DFT results

LiLaBi2O7 in I-4m2, tetragonal / MACE-MPA-0 (machine-learned potential) / incompressibility 52 GPa